Calculated properties

compound & space group & system & method & result & expt. \\
\hline
wurtzite BeTe & P63mc & -0.75% uniaxial strain along [11-20] & GGA-PBEsol & unit-cell parameter a 3.952 Å; cell length c 6.534 Å; ρ 5.160 g/cm3; mean NN distance 2.421 Å; minimum distance from Te to its nearest neighbors 2.421 Å; longest Te–neighbour distance in the first coordination sphere 2.437 Å & unstrained BeTe (zincblende, F-43m): density = 5.09 g/cm³ (calculated density) \\
HfWO$_4$ & Cmmm & ε_[001] = -3%, uniaxial & r2SCAN meta-GGA & unit-cell parameter a 6.823 Å; length of lattice vector b 7.023 Å; cell length c 2.960 Å; ρ 9.983 g/cm3; mean NN distance 2.027 Å; minimum distance from W to its nearest neighbors 2.001 Å & - \\
ordered Sn$_{0.4}$Si$_{0.6}$ & Cm & - & r2SCAN meta-GGA & unit-cell parameter a 13.72 Å; length of lattice vector b 4.141 Å; cell length c 10.23 Å; ρ 4.205 g/cm3; mean NN distance 2.482 Å; angle between the a and c axes of the conventional cell 119.1 degrees & - \\
ordered In$_{0.75}$Ga$_{0.25}$Sb & Cm & - & GGA-PBE & unit-cell parameter a 15.32 Å; length of lattice vector b 4.629 Å; cell length c 7.991 Å; ρ 5.367 g/cm3; mean NN distance 2.785 Å; angle between the a and c axes of the conventional cell 100.1 degrees & - \\
Ti$_4$NbN$_5$ & R$\bar{3}$m & ε_[0001] = +0.8%, uniaxial & GGA-PBEsol & unit-cell parameter a 2.982 Å; cell length c 37.27 Å; ρ 6.152 g/cm3; mean NN distance 2.112 Å; minimum distance from Nb to its nearest neighbors 2.194 Å; longest Nb–neighbour distance in the first coordination sphere 2.194 Å & - \\
Nb$_6$Ni$_6$C & Fd$\bar{3}$m & - & GGA-PBE & unit-cell parameter a 11.23 Å & - \\
Sb$_3$O$_7$F & Cmmm & +1% (010) biaxial strain & GGA-PBE & unit-cell parameter a 6.572 Å; length of lattice vector b 10.95 Å; cell length c 3.871 Å; ρ 5.919 g/cm3; mean NN distance 1.994 Å; minimum distance from O to its nearest neighbors 1.935 Å & - \\
ordered Mg$_{0.75}$Zn$_{0.25}$O & Pm$\bar{3}$m & pressure: 15 GPa & GGA-PBEsol & unit-cell parameter a 4.122 Å; ρ 4.795 g/cm3; mean NN distance 2.061 Å; minimum distance from O to its nearest neighbors 2.061 Å; longest O–neighbour distance in the first coordination sphere 2.061 Å; (V − V$_0$)/V$_0$ -7.321 % & - \\
ordered Cd$_{0.5}$Hg$_{0.5}$Se & P3m1 & ε_[1$\bar{1}$00] = +1.5%, uniaxial & GGA-PBE & unit-cell parameter a 4.454 Å; cell length c 7.179 Å; ρ 6.412 g/cm3; mean NN distance 2.700 Å; minimum distance from Se to its nearest neighbors 2.693 Å; longest Se–neighbour distance in the first coordination sphere 2.720 Å & - \\
Tm$_3$Mn$_9$Sn$_3$Si$_2$ & P$\bar{6}$2m & - & GGA-PBE & unit-cell parameter a 9.373 Å; cell length c 3.711 Å & - \\
Nb3Mn8Al & P3m1 & -1% biaxial strain in the (0001) plane & GGA-PBE & unit-cell parameter a 4.717 Å; cell length c 7.931 Å; ρ 8.097 g/cm3; mean NN distance 2.460 Å; minimum distance from Al to its nearest neighbors 2.765 Å; longest Al–neighbour distance in the first coordination sphere 2.882 Å & - \\
Cs$_6$ZnSnS$_6$ & Cm & -1.2% (100) biaxial strain & GGA-PBEsol & unit-cell parameter a 9.230 Å; length of lattice vector b 13.52 Å; cell length c 8.078 Å; ρ 3.985 g/cm3; mean NN distance 2.773 Å; minimum distance from Sn to its nearest neighbors 2.383 Å & - \\